DFT results

formula	case	method	remark	result
the reaction CHNH* → CH* + NH* on Si-terminated C49-TiSi2(021) (axes a < c < b)	-	r2SCAN+rVV10//rev-vdW-DF2	the same calculation in rev-vdW-DF2 missed its lab check	activation barrier from the adsorbed reactant 0.70 eV
decomposition step of surface-bound cyclic C(CHCH)CHCHCHCH to cyclic C(CHC)CHCHCHCH plus adsorbed H on Mo(110)	-	optB88-vdW//rev-vdW-DF2	the same calculation in rev-vdW-DF2 missed its lab check	activation barrier from the adsorbed reactant 0.63 eV
the reaction Al(C2H5)3F* → Al(C2H5)2F* + C2H5* on Al/Ir-terminated IrAl(110)	-	rev-vdW-DF2	this method missed its lab check; a bond is so stretched that an adsorbate may be little more than its pieces	activation barrier from the adsorbed reactant 0.15 eV
dissociation of adsorbed SiHCH3 into SiCH3* and H* on Si-terminated t-WSi2(112) (tetragonal)	-	RPBE//rev-vdW-DF2	the barrier may be too low, as DFT didn't follow the whole path	activation barrier from the adsorbed reactant 0.53 eV
CH3N(CH2)CH2CHN(CH2)CH3* fragmentation step giving CH3NCH2CHN(CH2)CH3* + CH2* on a CoSi(100) slab with an Co/Si mixed termination	-	r2SCAN+rVV10//rev-vdW-DF2	the same calculation in rev-vdW-DF2 missed its lab check; the slab's lower magnetic state isn't used	activation barrier from the adsorbed reactant 1.20 eV
elementary step Nb(CH3O)2* + * → Nb(CH3O)* + CH3O* on Si-terminated NbSi2(10-12)	-	optB88-vdW//rev-vdW-DF2	the same calculation in rev-vdW-DF2 missed its lab check; the saddle has no imaginary mode on a rigid slab	activation barrier from the adsorbed reactant 0.11 eV
CH3C(O)2CHC(CH3)O* dissociation to acac* and O* on Ru(0001)	acac: acetylacetonate	r2SCAN+rVV10//rev-vdW-DF2	the same calculation in rev-vdW-DF2 missed its lab check	activation barrier from the adsorbed reactant 0.20 eV
formation of Al* and Cl* from AlCl* on an Al3Ti(110) slab with Al termination	-	optB88-vdW//rev-vdW-DF2	the same calculation in rev-vdW-DF2 missed its lab check	activation barrier from the adsorbed reactant 0.67 eV; energy of the transition state relative to the gas-phase reactant -1.30 eV
the reaction C2H5* → CH3CH* + H* on Si-terminated MnP-type RhSi(011) (axes b < a < c)	-	rev-vdW-DF2	this method missed its lab check	activation barrier from the adsorbed reactant 1.17 eV
bond scission in Mo(NH)F2* to give MoF2* and NH* on a β-Mo2N(001) slab terminated by Mo and N atoms	-	RPBE//rev-vdW-DF2	-	activation barrier from the adsorbed reactant 1.33 eV
the reaction Cu(Me-amd)* → Cu(CH3NC(CH3)NCH2)* + H* on Al-terminated θ-CuAl2(001)	Me-amd: N,N'-dimethylacetamidinate	rev-vdW-DF2	this method missed its lab check; the surface itself rearranges	activation barrier from the adsorbed reactant 0.68 eV; energy of the transition state relative to the gas-phase reactant -3.74 eV
reaction Al(CH3)(Cp)* → Al(Cp)* + CH3* on Al-terminated γ-TiAl(110)	-	r2SCAN+rVV10//rev-vdW-DF2	the same calculation in rev-vdW-DF2 missed its lab check; the slab's lower magnetic state isn't used	activation barrier from the adsorbed reactant 0.09 eV
reaction Ir(MeCp)* → Ir(cyclo[C(CH2)CHCHCHCH])* + H* on Ir(111)	-	optB88-vdW//rev-vdW-DF2	the same calculation in rev-vdW-DF2 missed its lab check; the barrier may be too low, as DFT didn't follow the whole path	activation barrier from the adsorbed reactant 0.98 eV
decomposition step of surface-bound cyclic C(CHCH)CHCHCHCH to cyclic C(CHCH)CCHCHCH plus adsorbed H on Rh(211)	-	optB88-vdW//rev-vdW-DF2	the same calculation in rev-vdW-DF2 missed its lab check	activation barrier from the adsorbed reactant 0.70 eV
reaction Ti(NH3)(Cp)* → Ti(Cp)* + NH3* on N/Ti-terminated TiN(100)	-	RPBE//rev-vdW-DF2	the saddle has no imaginary mode on a rigid slab	activation barrier from the adsorbed reactant 0.24 eV
surface reaction CHCHC(CHC)CHC_ads → CCHCCHC_ads + C2H2_ads over Ni(111)	-	r2SCAN+rVV10//rev-vdW-DF2	the same calculation in rev-vdW-DF2 missed its lab check	activation barrier from the adsorbed reactant 0.99 eV